Computed values

Task: estimate the ωB97X-D3(BJ) result for gaseous GaCl3(NH3)⁺ (doublet, cation of: amminetrichlorogallium).
Answer: highest Hirshfeld atomic spin density on any Cl atom 0.50 and spin population on the ammine ligand from Hirshfeld analysis 0.00

Q: What does PBEsol give for Cu diffusing interstitially in baddeleyite-type HfO2 (path: the lowest for long-range travel, charge +2) (remark: a rival form or path lies close; the supercell may bias an open shell's anisotropy; not checked against measurements)?
A: The lowest eigenvalue of the saddle-point elastic dipole tensor relative to the orientation-averaged ground state (positive for lattice expansion) is 0.5 eV, the middle eigenvalue of ΔP = P_saddle − ⟨P_ground state⟩, with ⟨ ⟩ the average over orientations (positive for lattice expansion) is 10.3 eV and the ΔP_max, largest principal elastic dipole of the transition state after subtracting the orientation-averaged ground-state dipole (positive for dilatation of the crystal) is 16.2 eV.

Task: estimate the HSE06 result for substitutional Ru on the W site next to Se vacancy in freestanding 2H-WSe2 monolayer (remark: a hybrid suits the metal reservoir poorly; a lower bound, as the guest's own compounds aren't counted; not checked against measurements).
Answer: neutral-state formation energy at W-rich chemical potentials, with hexagonal close-packed ruthenium as the Ru source 2.50 eV and neutral-state formation energy at Se-rich chemical potentials, with hexagonal close-packed ruthenium as the Ru source 1.53 eV

Q: What does ωB97M-V//PBE0-D3(BJ) give for the gas-phase reaction Mg(NEt2)2 + NH3 → Mg(NH2)(NEt2) + HNEt2 (remark: not checked against measurements)?
A: The molar enthalpy of reaction, Δ_rH_m, at 298 K is 3.1 kJ mol⁻¹, the Gibbs free energy of reaction at 298 K and 1 bar is -8 kJ mol⁻¹, the Gibbs free energy of reaction at 500 K and 1 bar is -18 kJ mol⁻¹ and the Gibbs free energy of reaction at 700 K and 1 bar is -28 kJ mol⁻¹.

Q: What does r²SCAN+rVV10//rev-vdW-DF2 give for the reaction Ir(EtCp)(chd)* → Ir(EtCp)* + chd* on Ir(111) precovered with 1.2 (EtCp) per nm² (1.61 nm² cell, chd: 1,3-cyclohexadiene) (remark: the same calculation in rev-vdW-DF2 missed its lab check on clean surfaces' barriers)?
A: The activation energy from the adsorbed reactant is 2.82 eV and the E_a,app (from the gas-phase reactant) is 1.49 eV.

Q: What does rev-vdW-DF2 give for Al in place of one N atom 2.4 Å below the N-terminated ε-TaN(10-11) surface (remark: metastable, as a structure with a displaced host atom lies lower)?
A: The Al height above the topmost atoms of the clean surface is -1.98 Å, the displacement Δr of Al from its nominal lattice site is 0.52 Å, the distance between Al and the closest N atom is 2.02 Å, the distance between Al and the closest Ta atom is 2.36 Å, the Bader charge on Al is 1.40 e and the largest atomic displacement in the host lattice is 0.66 Å.

Q: What does r2SCAN give for wurtzite AlN with Ca on 8.33% of the cation sites and Hf on 8.33% of the cation sites ((0001) film at -3% biaxial strain, one quasi-random Al40Ca4Hf4N48 cell) (remark: the same calculation in r2SCAN+rVV10 missed its lab check)?
A: The optical dielectric constant normal to the c-axis is 4.56 and the ε_∞ parallel to c is 4.82.

Q: What does transition-state theory on rev-vdW-DF2//r²SCAN+rVV10 give for trimethylaluminium adsorbed on a full inhibitor layer of acetic acid (bound by AcOH → C2H3O2* + ½ H2; 7.6 per nm²), less one molecule per cell, on bare Ru(0001) slab (lateral cell area: 1.57 nm²) (remark: not checked against measurements; the inhibitors move aside, over an unknown barrier; with estimated vibrations)?
A: The Arrhenius desorption activation energy of the intact molecule at 250 °C is 0.57 eV, the log10 of the rate coefficient for molecular desorption in s⁻¹ at 150 °C is 11.7 and the log10 of the rate coefficient for molecular desorption in s⁻¹ at 250 °C is 13.0.

Q: What does HSE06 on r²SCAN geometries give for an O atom (bonded to 2 Ga and 1 Zn at 1.86 to 1.98 Å) in amorphous InGaZnO4 (cooled at 3 K/ps) (defect-free, quenched sample 4) (remark: such values missed their lab check; a learned potential made the glass)?
A: The nuclear quadrupole coupling constant C_Q of ¹⁷O is 5.26 MHz.

Q: What does r²SCAN+rVV10 give for Sb(SiMe3)3 adsorbed on α-cristobalite SiO2(101) with 4.9 single silanols per nm² (molecularly adsorbed at 0.61 per nm²)?
A: The minimum non-bonding separation of adsorbate Sb from surface H is 2.48 Å and the largest change in Sb-Si bond length on adsorption is 0.010 Å.

Task: estimate the r²SCAN + Boltzmann transport result for Ni5Al3 (Cmmm) (in the setting with a < b) (remark: this method missed its lab check).
Answer: phonon-limited electrical resistivity along a at 673 K 27.1 μΩ·cm, ρ_ph along the b axis at 673 K 45.4 μΩ·cm, electrical resistivity due to phonon scattering at 673 K, current along c 27.1 μΩ·cm and directionally averaged electron-phonon resistivity at 673 K 31.3 μΩ·cm

Q: What does DD-r²SCAN give for Re on a lattice site (ReSi) in Si (N↑ − N↓ equivalent to 1 μB at q = 0 and 0 μB at q = -1) (remark: from an extrapolated curve; such barriers missed their lab check, and real ones can be far lower)?
A: The classical hole-capture energy barrier from the crossing of the configuration-coordinate curves, initial charge -1 is 0.81 eV.

Q: What does HSE06-D3(BJ)//r²SCAN+rVV10 give for the reaction Ru(EtCp)* + H2 → RuH(EtCp)* + H* (with that H on an atom that held the fragment) on amorphous Si3N4 with 4.3 NH2 and 4.3 NH per nm², carrying the product of N-H* + Ru(EtCp)(dmpd) → N-Ru(EtCp)* + Hdmpd (lateral cell area: 1.16 nm²) (remark: not checked against measurements; its edge-sharing tetrahedra may be unusually reactive; one patch of a glass that a learned potential made; the precursor's own reaction is doubtful; the reference surface relaxed to a lower form; the slab has a lower form)?
A: The energy change of reaction from isolated reactants to adsorbed products is -0.44 eV.

Task: estimate the ωB97X-D3(BJ) result for gaseous Sn(OH)2⁻ (doublet, anion of: dihydroxotin).
Answer: zero-point vibrational energy (ZPVE) 0.662 eV and highest vibrational frequency in the harmonic approximation 3872 cm-1

Task: estimate the r²SCAN+rVV10 result for a single molybdenum adatom on Cu(100) whose surface layer is a quarter Mg (remark: the adatom is metastable, as it's lower once it enters or rearranges the surface; the added element's arrangement is assumed).
Answer: shortest distance to an Cu atom at the most stable adsorption site 2.51 Å, adatom z coordinate at its ground-state site, with the clean surface's topmost atom at z = 0 1.56 Å, Bader charge in the most favourable adsorption site 0.04 e and Hirshfeld spin moment (absolute value) of the adsorbed atom at its global-minimum adsorption site 4.07 μ_B

Q: What does dielectric-dependent range-separated hybrid r²SCAN give for H_S in free-standing monolayer 1T-HfS2 (remark: a shallow level, mostly set by the cell's size; depends on the cell's size; such values missed their lab check)?
A: The E(+/0) - E_VBM is 2.37 eV, the donor ionization energy (+/0) is 0.68 eV and the (+1/0) transition level referenced to vacuum is -5.12 eV.